Computed values

Calculations on Ca3TiO5 (P21/m, No. 11) with r2SCAN yield a formation energy per atom of -3.33 eV per atom.
Calculations on RuCu3Si3 (P-1) with r2SCAN yield a formation energy per atom of -0.19 eV per atom.
With r2SCAN+U+rVV10, we obtain for CsFe12Si16O48 (P2, No. 3) a formation energy per atom of -2.53 eV per atom.
Calculations on NbMn3Os2 (R32) (no spin) with r2SCAN yield a formation energy per atom of 0.38 eV per atom.
With r2SCAN, we obtain for CdBe2O3 (Pca21, No. 29) a formation energy per atom of -2.35 eV per atom.
With r2SCAN, we obtain for SrNiAg (I4/mmm, No. 139) a formation energy per atom of 0.06 eV per atom.
With r2SCAN+rVV10, we obtain for Pd4S5 (C2/m, No. 12) a formation energy per atom of -0.36 eV per atom.
With r2SCAN, we obtain for In2W2O5 (P21/c, No. 14) a formation energy per atom of -1.71 eV per atom.